Simulation summary

formula & space group & system & functional & remark & result & observed \\
\hline
tetragonal CdMgSi$_2$P$_4$ & I-4, #82 & - & r²SCAN & - & lattice parameter a 5.700 Å; c lattice constant 10.34 Å & - \\
tetragonal Cu$_2$LaMg$_6$ & P4/mmm, #123 & Mn substitutional on Cu (MnCu), 25% Mn & r²SCAN & - & lattice parameter a 4.381 Å; c lattice constant 10.41 Å; mean dopant-site bond length (CN = 5) 2.776 Å; volume change per atom 1.958 % & - \\
Pd5InSe & P4/mmm & Te substituting for Se, 1 in 4 & r²SCAN & - & lattice parameter a 4.063 Å; c lattice constant 7.128 Å; mean dopant-site bond length (CN = 8) 2.626 Å; volume change per atom 1.608 % & - \\
hexagonal Al$_3$Ni$_2$PdHf$_3$ & P-62m, #189 & - & r²SCAN & - & lattice parameter a 6.942 Å; c lattice constant 3.473 Å & - \\
Mg2Pb3S3Se2 & C2/m & Br substituting for S (next to 3 Mg and 3 Pb), 1 in 9 & r²SCAN & - & lattice parameter a 7.056 Å; unit-cell parameter b 4.010 Å; c lattice constant 17.46 Å; mean dopant-site bond length (CN = 6) 3.066 Å; volume change per atom 1.783 % & - \\
trigonal Al$_3$Cu$_8$Ru & P3m1, #156 & - & r²SCAN & - & lattice parameter a 4.112 Å; c lattice constant 10.06 Å & - \\
Nb3In & Pm-3n & Au substituting for In, 25% Au & r²SCAN & - & lattice parameter a 5.283 Å; mean dopant-site bond length (CN = 12) 2.951 Å; volume change per atom -1.503 % & - \\
zinc blende AlP & F-43m, #216 & Br substitutional on P (BrP), 12.5% Br & r²SCAN & - & lattice parameter a 5.551 Å; mean dopant-site bond length (CN = 4) 2.979 Å; volume change per atom 3.987 % & - \\
Te2As2S & R-3m & - & HSE06+D3 & - & lattice parameter a 3.871 Å; c lattice constant 28.90 Å; theoretical density 5.807 g/cm³; average nearest-neighbor distance 2.733 Å; mean layer spacing 9.634 Å & - \\
tetragonal CrMo$_2$TaN$_2$ & P4mm, #99 & - & r²SCAN & - & lattice parameter a 3.058 Å; c lattice constant 7.622 Å & - \\
orthorhombic CdBa$_2$S$_3$ & Pnma, #62 & Sr substitutional on Ba (SrBa) (10-fold site), 1 in 16 & r²SCAN & - & lattice parameter a 8.970 Å; unit-cell parameter b 4.363 Å; c lattice constant 17.30 Å; mean dopant-site bond length (CN = 10) 3.380 Å; volume change per atom -0.684 % & - \\
GaBi2 & I4/mmm & - & r²SCAN & - & lattice parameter a 3.815 Å; c lattice constant 11.75 Å; theoretical density 9.474 g/cm³; average nearest-neighbor distance 3.063 Å; separation of the closest pair of atoms 3.046 Å & - \\
Ni3Te2Se4 & C2/m & - & r²SCAN & - & lattice parameter a 18.82 Å; unit-cell parameter b 3.696 Å; c lattice constant 4.993 Å; theoretical density 7.144 g/cm³; average nearest-neighbor distance 2.443 Å; conventional unit-cell parameter β 90.10 ° & - \\
AgTaO3 & P4/mbm & - & HSE & - & lattice parameter a 5.549 Å; c lattice constant 3.961 Å; theoretical density 9.171 g/cm³; average nearest-neighbor distance 2.102 Å; separation of the closest pair of atoms 1.981 Å & AgTaO3 (perovskite type): density = 9.244 g/cm³ (X-ray cell volume) \\
tetragonal Al$_4$Fe$_5$W & P4/mmm, #123 & - & r²SCAN & - & lattice parameter a 3.049 Å; c lattice constant 13.76 Å; theoretical density 7.410 g/cm³; average nearest-neighbor distance 2.547 Å; separation of the closest pair of atoms 2.528 Å & - \\
hexagonal SiO$_2$ & P6$_3$22, #182 & Li substitutional on Si (LiSi), 1 in 12 & HSE & - & lattice parameter a 5.142 Å; c lattice constant 8.700 Å; mean dopant-site bond length (CN = 4) 1.918 Å; volume change per atom 4.218 % & - \\
benitoite-type BaSi$_4$O$_9$ & - & Bi substitutional on Si (BiSi) (6-fold site), 1 in 8 & r²SCAN & - & lattice parameter a 6.705 Å; c lattice constant 9.816 Å; mean dopant-site bond length (CN = 6) 2.205 Å; volume change per atom 10.91 % & - \\
AlNaP$_2$Se$_6$ & - & two-dimensional structure & HSE & - & lattice parameter a 6.449 Å; vertical distance between the top and bottom atoms 3.426 Å & - \\
trigonal AlMo$_2$WN$_4$ & P3m1, #156 & - & r²SCAN & - & lattice parameter a 2.971 Å; c lattice constant 11.94 Å & - \\
hexagonal Cs$_3$PoSe & P-6, #174 & As substitutional on Po (AsPo) (site 2 of 2), 1 in 6 & r²SCAN & - & lattice parameter a 9.743 Å; c lattice constant 6.092 Å; mean dopant-site bond length (CN = 9) 3.936 Å; volume change per atom -1.418 % & - \\
tetragonal SnTe$_3$ & P4/mmm, #123 & As substitutional on Sn (AsSn), 1 in 8 & r²SCAN & - & lattice parameter a 4.467 Å; c lattice constant 6.417 Å; mean dopant-site bond length (CN = 6) 3.087 Å; volume change per atom -1.317 % & - \\
cubic AlPt$_3$ & - & Ge substitutional on Pt (GePt), 1 in 24 & r²SCAN & - & lattice parameter a 3.889 Å; mean dopant-site bond length (CN = 12) 2.745 Å; volume change per atom -0.029 % & - \\
La2Ir3AgGa4 & P-4m2 & - & r²SCAN & - & lattice parameter a 4.311 Å; c lattice constant 10.44 Å & - \\
trigonal GaAgSc & P31m, #157 & - & r²SCAN & - & lattice parameter a 7.441 Å; c lattice constant 3.439 Å & - \\
corundum-type V$_2$O$_3$ & R-3c, #167 & Pb substitutional on vanadium (Pb$_{V}$), 1 in 16 & r²SCAN & - & lattice parameter a 5.066 Å; c lattice constant 13.91 Å; mean dopant-site bond length (CN = 6) 2.404 Å; volume change per atom 3.031 % & - \\
tetragonal Co2B & I4/mcm, no. 140 & Na substitutional on Co, 1/16 substitution & r²SCAN & - & lattice parameter a 4.984 Å; c lattice constant 4.264 Å; mean dopant-site bond length (CN = 15) 2.533 Å; volume change per atom 2.632 % & - \\
PdAu5In2 & Pbam & Zn substituting for In, 6.25% Zn & r²SCAN & - & lattice parameter a 6.061 Å; unit-cell parameter b 12.02 Å; c lattice constant 3.925 Å; mean dopant-site bond length (CN = 12) 2.885 Å; volume change per atom -0.488 % & - \\
scheelite WCaO$_4$ & - & Sb substitutional on W (SbW), 12.5% Sb & r²SCAN & - & lattice parameter a 5.248 Å; c lattice constant 11.31 Å; mean dopant-site bond length (CN = 4) 1.892 Å; volume change per atom -0.130 % & - \\
rhombohedral SnLa$_2$SrO$_6$ & R3, #146 & - & GGA-PBEsol & - & lattice parameter a 5.980 Å; c lattice constant 15.06 Å & - \\
orthorhombic IrTa & Pmma, #51 & Mn substitutional on Ir (MnIr) (site 1 of 2), 1 in 12 & r²SCAN & - & lattice parameter a 13.70 Å; unit-cell parameter b 2.885 Å; c lattice constant 4.794 Å; mean dopant-site bond length (CN = 12) 2.817 Å; volume change per atom -0.440 % & - \\
trigonal Cr$_2$ZrBa$_3$O$_9$ & P-3m1, #164 & - & r²SCAN & - & lattice parameter a 5.658 Å; c lattice constant 6.944 Å & - \\
cubic CoFeVTi & F-43m, #216 & - & r²SCAN & doubtful & lattice parameter a 5.866 Å & - \\